Q: What does HSE06 on r2SCAN+rVV10 geometries give for a free-standing Hf₀.₅Zr₀.₅O₂ slab (parent phase: polar orthorhombic Pca21, orientation: (101), cation layers: 8) (polar c axis, layer-by-layer Hf/Zr ordering, NH₂⁻ and H⁺ adsorbed on the positive and negative faces respectively, each at 1 per 37 Å²) (remark: not checked against measurements; sensitive to the arrangement of H; the k-mesh can miss a band edge)?
A: The ionisation energy (polarization's positive face) is 6.85 eV, the ionisation energy (polarization's negative face) is 6.34 eV, the electron affinity (polarization's positive face) is 1.89 eV, the electron affinity (polarization's negative face) is 1.38 eV and the calculated band gap (counting any surface states) is 4.96 eV.

Q: What does r2SCAN+rVV10//rev-vdW-DF2 give for the reaction Al(dmap)(CH3)* → Al(dmap)* + CH3* on Ni(111) (dmap: 1-dimethylamino-2-propoxide) (remark: this method puts whole depositions too far uphill)?
A: The reaction energy (each species adsorbed separately) is -0.16 eV.

Q: What does r2SCAN give for a Zn atom (bonded to 4 O at 1.95 to 2.04 Å) in amorphous indium gallium zinc oxide with an atomic ratio of In:Ga:Zn = 3:1:2 (melt-quench model no. 1, without defects) (remark: such values missed their lab check; a learned potential made the glass)?
A: The quadrupole coupling C_Q of ⁶⁷Zn is -15.2 MHz and the field-gradient asymmetry η is 0.70.

Task: estimate the LDA on r2SCAN+rVV10 geometries result for the short-circuited TiN(111)/wz-Al₀.₆₇Sc₀.₃₃N(0001)/TiN(111) heterostructure with each electrode terminated by its Ti plane (8 cation planes thick, ordered alloy with zigzag chains of the rarer cation, rock-salt TiN strained to fit the film, abrupt single-domain model, with 1 N added for each outermost cation at its top interface, polarized away from the top interface) (remark: not checked against measurements; the electrode is strained by up to 5.6%; an electrode reconstructed; includes any change in the interface's reconstruction).
Answer: energy change from the stoichiometric interface (relative to N2 at 0 K, uncorrected) -0.77 eV per N added